First-principles data

| Compound | Space group | Theory | Calculated gap of one spin [eV] |
|---|---|---|---|
| CrCs2Cu3F12 | R-3m, rhombohedral | HSE06 | 4.69 |
| CsNpS3 | Pm-3m | HSE06 | 3.42 |